We ran HSE06 on the Mn_{Ga}-H_{i} associate in wurtzite GaN (P6_3mc) (charge 0, spin 5/2, about C3v symmetry, nucleus: Mn with 1 H at 1.90 Å and 4 N at 2.00 to 2.46 Å, part of the defect and with the most spin) (remark: transition-metal guests' couplings missed their lab check; the orbital term is left out, and may be large) and found that its smallest-magnitude principal value of the ⁵⁵Mn hyperfine tensor is -16.7 MHz, its ⁵⁵Mn principal hyperfine coupling constant of intermediate magnitude is -16.7 MHz, its strongest principal component of the manganese-55 hyperfine interaction is -32.4 MHz and its core-polarization contribution to the ⁵⁵Mn isotropic hyperfine constant is -218 MHz.
We ran rev-vdW-DF2 on Si3H8 adsorbed on Si-terminated Mo3Si(110) precovered with 5.9 I per nm² (1.35 nm² cell) (remark: it may split as it lands) and found that its Bader net charge Q_ads is -0.02 e, its work function change upon adsorption, ΔΦ is 0.00 eV and its highest harmonic wavenumber of the adsorbate is 2158 cm⁻¹.